First-principles data

orthorhombic LaCoAl4 (Pmma) (temperature: 300, doping: 20) was studied in a constant relaxation time in r2SCAN with spin-orbit coupling, where its n-type Seebeck coefficient S (CRTA, n = 10²⁰ cm⁻³, T = 300 K) equals -9 μV K⁻¹ and its Seebeck coefficient at room temperature and a hole concentration of 10²⁰ cm⁻³ in the constant relaxation time approximation equals -1 μV K⁻¹.